At the a mean-field microkinetic model on optB88-vdW//rev-vdW-DF2 (worse than guessing on published processes) level, thermal ALD of PtSi on Si-terminated PtSi(011) (axes b < a < c) from Pt(CH3)3Cp, then SiH3Cl (doses: 10 Pa for 2 s then 100 Pa for 10 s, with 5 s purges) (remark: this model missed its lab check; the model has no sink for the precursor's carbon, so any that stays limits growth; saturation is unsure, as dense layers rebuild the surface; no growth of PtSi, with solid SiC favoured; that may be false, as this functional puts deposition too far uphill) shows a net Pt growth per cycle (100 °C) of 0.00 atoms/nm² and a net Si growth per cycle (100 °C) of 0.00 atoms/nm².